Task: estimate the PBE result for Ta$_2$NbN$_3$ (space group #174).
Answer: shear modulus (Hill average) 177.9 GPa, Young's modulus (Hill average) 444.3 GPa, elastic constant C11 510.4 GPa, elastic constant C12 199.3 GPa, elastic constant C13 150.8 GPa and elastic constant C33 630.1 GPa

Q: What does PBEsol give for MgSnO$_2$ (space group #156)?
A: The density is 4.833 g/cm³, the mean distance to the nearest neighbour is 2.067 Å, the lattice constant a is 3.326 Å, the lattice constant c is 25.10 Å and the mean distance from the Sn site to its 4 nearest neighbours is 2.346 Å.